{"compound": "amorphous Si3N4 with 4.3 NH2 and 4.3 NH per 100 Å² of surface", "system": "tetrakis(dimethylamido)hafnium adsorbed on a full inhibitor layer of methanesulfonic acid (bound by MeSO3H + NH2* → CH3SO3* + NH3; 3.4 per nm²), 1.16 nm² cell, gas at 10 Pa", "method": "transition-state theory on rev-vdW-DF2//r²SCAN+rVV10", "remark": "not checked against measurements; one patch of a glass that a learned potential made; the slab has a lower form; with estimated vibrations", "common logarithm of the fraction of sites occupied by the intact molecule at equilibrium at 250 °C, disregarding reactions": -13.3}
{"compound": "amorphous HfO2 with 6.7 OH per nm²", "system": "MoCl5 adsorbed on a full inhibitor layer of ethanol (bound by EtOH + OH* → C2H5O* + H2O; 5.9 per nm²), less one molecule per cell,, 1.19 nm² cell, gas at 10 Pa", "method": "transition-state theory on optB88-vdW//r²SCAN+rVV10", "remark": "not checked against measurements; its electronic state is in doubt; one patch of a glass that a learned potential made; the adsorbed precursor has a lower state, perhaps behind a barrier; with estimated vibrations", "common logarithm of the fraction of sites occupied by the intact molecule at equilibrium at 400 °C, disregarding reactions": -6.7}
{"compound": "amorphous SiO2 with a methylated surface, used as a model of SiOCH, having 2.8 Si-CH3 and 1.4 OH per square nanometer", "system": "bis(ethylbenzene)molybdenum adsorbed, 1.45 nm² cell, gas at 10 Pa", "method": "transition-state theory on optB88-vdW//r²SCAN+rVV10", "remark": "not checked against measurements; one patch of a glass that a learned potential made; the slab may have a lower form", "common logarithm of the fraction of sites occupied by the intact molecule at equilibrium at 250 °C, disregarding reactions": -4.8}
{"compound": "bare Ru(0001)", "system": "tetrakis(tert-butoxo)hafnium adsorbed on a full inhibitor layer of bis(dimethylamino)dimethylsilane (bound by SiMe2(NMe2)2 → SiC6H17N2* + ½ H2; 1.9 per nm²), 1.57 nm² cell, gas at 10 Pa", "method": "transition-state theory on rev-vdW-DF2//r²SCAN+rVV10", "remark": "not checked against measurements; with estimated vibrations", "common logarithm of the fraction of sites occupied by the intact molecule at equilibrium at 250 °C, disregarding reactions": -10.6}
{"compound": "bare (110) face of tungsten", "system": "MoCl5 adsorbed on a full inhibitor layer of pyridine (bound by pyridine → C5H4N* + ½ H2; 4.7 per nm²), less one molecule per cell,, 1.48 nm² cell, gas at 10 Pa", "method": "transition-state theory on rev-vdW-DF2//r²SCAN+rVV10", "remark": "not checked against measurements; the inhibitors move aside, over an unknown barrier; with estimated vibrations", "common logarithm of the fraction of sites occupied by the intact molecule at equilibrium at 400 °C, disregarding reactions": 0.0}
{"compound": "bare TiN(100)", "system": "bis(ethylcyclopentadienyl)ruthenium adsorbed on a full inhibitor layer of trimethoxy(propyl)silane (bound by Si(nPr)(OMe)3 → SiC5H13O2* + CH3O*; 1.7 per nm²), 1.78 nm² cell, gas at 10 Pa", "method": "transition-state theory on optB88-vdW//r²SCAN+rVV10", "remark": "not checked against measurements; its electronic state is in doubt; with estimated vibrations", "common logarithm of the fraction of sites occupied by the intact molecule at equilibrium at 250 °C, disregarding reactions": -7.0}
{"compound": "bare (0001) face of cobalt", "system": "MoOCl4 adsorbed, 0.84 nm² cell, gas at 10 Pa", "method": "transition-state theory on r²SCAN+rVV10", "remark": "the adsorbed molecule has a nearly broken bond", "common logarithm of the fraction of sites occupied by the intact molecule at equilibrium at 250 °C, disregarding reactions": 0.0}
{"compound": "amorphous Al2O3 with 7.2 OH per nm²", "system": "Mo(CO)6 adsorbed on a full inhibitor layer of (dimethylamino)dimethyl(octyl)silane (bound by SiMe2(nOct)(NMe2) + H* → SiC10H23* + C2H7N; 2.7 per nm²), 1.11 nm² cell, gas at 10 Pa", "method": "transition-state theory on ωB97M-V//r²SCAN+rVV10", "remark": "not checked against measurements; one patch of a glass that a learned potential made; the slab has a lower form; with estimated vibrations", "common logarithm of the fraction of sites occupied by the intact molecule at equilibrium at 250 °C, disregarding reactions": -5.9}
{"compound": "bare Mo(110)", "system": "MoO2Cl2 adsorbed on a full inhibitor layer of (diethylamino)trimethylsilane (bound by SiMe3(NEt2) → C4H10N* + SiC3H9*; 1.3 per nm²), less one molecule per cell,, 1.54 nm² cell, gas at 10 Pa", "method": "transition-state theory on optB88-vdW//r²SCAN+rVV10", "remark": "not checked against measurements; with estimated vibrations", "common logarithm of the fraction of sites occupied by the intact molecule at equilibrium at 400 °C, disregarding reactions": 0.0}
{"compound": "amorphous Ta2O5 with 4.7 OH per nm²", "system": "tricarbonyl(trimethylenemethane)ruthenium adsorbed on a full inhibitor layer of ethanol (bound by EtOH + OH* → C2H5O* + H2O; 4.7 per nm²), 1.27 nm² cell, gas at 10 Pa", "method": "transition-state theory on r²SCAN+rVV10", "remark": "not checked against measurements; one patch of a glass that a learned potential made; the slab has a lower form; with estimated vibrations", "common logarithm of the fraction of sites occupied by the intact molecule at equilibrium at 250 °C, disregarding reactions": -9.4}
{"compound": "a-TiO2 with an OH site density of 4.1 sites/nm²", "system": "MoO2Cl2 adsorbed on a full inhibitor layer of bis(dimethylamino)dimethylsilane (bound by SiMe2(NMe2)2 + H* → SiC4H12N* + C2H7N; 2.0 per nm²), 1.46 nm² cell, gas at 10 Pa", "method": "transition-state theory on HSE06-D3(BJ)//r²SCAN+rVV10", "remark": "not checked against measurements; one patch of a glass that a learned potential made; with estimated vibrations", "common logarithm of the fraction of sites occupied by the intact molecule at equilibrium at 400 °C, disregarding reactions": -3.5}
{"compound": "(0001) surface of wurtzite CoO bearing 5.7 bridging OH groups per square nanometre, representing cobalt native oxide", "system": "Mo(CO)6 adsorbed, 1.40 nm² cell, gas at 10 Pa", "method": "transition-state theory on HSE06-D3(BJ)//r²SCAN+rVV10", "remark": "not checked against measurements", "common logarithm of the fraction of sites occupied by the intact molecule at equilibrium at 250 °C, disregarding reactions": -7.2}